DFT results

monoclinic Na2Y2O(BO3)2 in P21/c
functional: r²SCAN
theoretical density: 3.99 g/cm3
energy relative to the most stable decomposition products: -8 meV per atom
cohesive energy: 6.31 eV per atom